Within r²SCAN, O diffusion along the Σ5 (210)[001] symmetric tilt grain boundary in fcc Ir (remark: this method missed its lab check) is found to have a solute segregation energy from the preferred site in bulk iridium (negative for binding) of -1.36 eV.